r2SCAN on r2SCAN+rVV10 geometries gives a surface W atom (bonded to 10 W, and to Cl of the adsorbate; 0.1 Å above the adsorbate-free surface's top heavy atom) beside intact adsorbed SiMe3Cl on bare W(110) slab (adsorbed at an areal density of 0.88/nm²) (remark: at best metastable, as a reacted form is lower) a Bader charge of W (ground state) of 0.11 e and a Bader charge of W (with the core hole, counting its charge) of -0.46 e.
DFT-r2SCAN gives a tungsten substitutional on titanium in titanium trialuminide (TiAl3) (I4/mmm) a Bader charge of W of -3.14 e, a magnetic moment of W of 0.0 μB, a relaxation volume of -4.8 Å³ and a shortest W-Al distance of 2.69 Å.
DFT-r2SCAN gives W at an Ta site in a-Cu50Ta50 (site average) (remark: a learned potential made the glass) a Bader charge of W of -0.38 e, a Bader volume of W of 18.5 Å³, a magnetic moment of W of 0.0 μB and a distance from W to its nearest atom of 2.53 Å.
r2SCAN on r2SCAN+rVV10 geometries gives a W atom (bonded to 6 C, and to Mo of the surface) of intact adsorbed W(CO)6 on bare Mo(110) slab (adsorbed at an areal density of 0.89/nm²) (remark: partly dissociated, with a bond stretched by over 18%) a Bader charge of W (ground state) of 1.35 e, a Bader charge of W (with the core hole, counting its charge) of 0.98 e and an adsorbate's gain of Bader electrons with the core hole (which overstates the charge transfer) of 1.00.
r2SCAN+rVV10 predicts that one W atom on free-standing monolayer 1H-MoS2 with one S vacancy in the upper face, at 2% biaxial tension (where it lands from below) has a Bader charge of W of 1.17 e, a Hirshfeld moment of W of 0.00 μB, a net spin moment of 0 μB, a shortest W-Mo distance of 2.19 Å and a shortest W-S distance of 2.29 Å.
DFT-r2SCAN predicts that a W atom (bonded to 3 O at 2.04 to 2.14 Å and 5 W at 2.65 to 3.12 Å; in the electrode's outer plane) in a stack of a-Al2O3 between two W(110) contacts (6.2 extra O/nm²) (remark: one small model of the interface; the stack has a lower, rebuilt form) has a Bader charge of W (ground state) of 0.86 e.
DFT-r2SCAN predicts that a W atom (bonded to 1 O at 2.29 Å, 10 W at 2.60 to 3.35 Å and 1 Hf at 2.73 Å; in the electrode's outer plane) in a stack of metal-insulator-metal structure with W(110) electrodes and an amorphous HfO2 dielectric (remark: one small model of the interface; the stack has a lower, rebuilt form) has a Bader charge of W (ground state) of -0.08 e.
DFT-r2SCAN predicts that an excess W atom in non-crystalline Ta75Si25 (relaxed from the largest voids, site-averaged) (remark: a learned potential made the glass) has a Bader charge of W (at rest) of -0.69 e, a Bader volume of W (at rest) of 18.8 Å³, a magnetic moment of W (at rest) of 0.0 μB and a distance from W to its nearest atom (at rest) of 2.49 Å.
r2SCAN on r2SCAN+rVV10 geometries gives a W atom (bonded to 6 F, and to Ru of the surface) of intact adsorbed WF6 on bare Ru(0001) slab (adsorbed at an areal density of 0.99/nm²) a Bader charge of W (ground state) of 2.71 e, a Bader charge of W (with the core hole, counting its charge) of 2.33 e and an adsorbate's gain of Bader electrons with the core hole (which overstates the charge transfer) of 1.16.
DFT-r2SCAN gives W on Al's site at the antiphase boundary on (110) in RhAl (Pm-3m) (with a shift of 1/2[1-11], after sliding sideways from the ideal structure) a Bader charge of W (on the site nearest the fault plane) of 0.88 e, a distance from W to its nearest atom (on the site nearest the fault plane) of 2.513 Å, a Bader charge of W (far from the fault) of 1.00 e, a distance from W to its nearest atom (far from the fault) of 2.587 Å and a relaxation volume (far from the fault) of 6.6 Å³.
DFT-r2SCAN predicts that O on Se's site next to interstitial H in 2H-WSe2 (P63/mmc) (2H polytype, at the measured lattice, charge +1) has a Bader charge of W (mean over 3 atoms 2.5 Å from the defect's centre) of 1.20 e, a Bader charge of Se (mean over 6 atoms 3.2 Å from the defect's centre) of -0.55 e, a Bader charge of Se (one atom 3.3 Å from the defect's centre) of -0.53 e, a Bader charge of Se (mean over 3 atoms 3.7 Å from the defect's centre) of -0.57 e, a Bader charge of W (one atom 4.1 Å from the defect's centre) of 1.09 e and a Bader charge of Se (mean over 4 atoms 4.6 Å from the defect's centre) of -0.52 e.
DFT-r2SCAN gives a W atom (bonded to 4 O at 1.95 to 2.09 Å and 3 W at 2.67 to 3.29 Å; bonded to the added O; in the electrode's outer plane that the polarization points away from) at interstitial O (in the electrode's outer plane that the polarization points away from) in a stack of orthorhombic Hf0.5Zr0.5O2 film between (001)-oriented tungsten electrodes, with 6.0 extra oxygen atoms per square nanometer (remark: one small model of the interface; the stack has a lower, rebuilt form) a Bader charge of W (ground state) of 1.50 e.
r2SCAN+rVV10 gives one W atom on free-standing monolayer 1H-WS2 with one W vacancy (at its landing site) a Bader charge of W of 1.46 e, a Hirshfeld moment of W of 0.00 μB, a net spin moment of 0 μB, a shortest W-S distance of 2.41 Å and a shortest W-W distance of 3.17 Å.
DFT-r2SCAN predicts that a tungsten substitutional on aluminum in ruthenium aluminide (RuAl) (Pm-3m) has a Bader charge of W of 0.91 e, a magnetic moment of W of 0.0 μB, a relaxation volume of 3.4 Å³, a shortest W-Ru distance of 2.59 Å and a shortest W-Al distance of 3.00 Å.
DFT-r2SCAN gives a tungsten substitutional on molybdenum in dimolybdenum carbide (Mo2C) (Pbcn) a Bader charge of W of 0.85 e, a magnetic moment of W of 0.0 μB, a relaxation volume of 0.0 Å³ and a shortest W-C distance of 2.09 Å.
DFT-r2SCAN gives an excess W atom in non-crystalline Pd80Si20 (relaxed from the largest voids, site-averaged) (remark: a learned potential made the glass) a Bader charge of W (at rest) of 1.06 e, a Bader volume of W (at rest) of 13.9 Å³, a magnetic moment of W (at rest) of 0.0 μB and a distance from W to its nearest atom (at rest) of 2.51 Å.